DFT results

Crystal, Symmetry, System, Functional, Result
TiZr2O6, Immm, at 5 GPa, PET-OMat-S+D3(BJ) (machine-learned potential), mean atomic volume 10.2 Å³/atom
Sc2InGaSe6, R3, -, vdW-DF-cx, stiffness matrix element C13 51.09 GPa; stiffness matrix element C33 95.41 GPa; stiffness matrix element C44 22.01 GPa; νH 0.355; aggregate compressional wave velocity VP 4.355 km/s; polycrystalline transverse sound velocity 2.066 km/s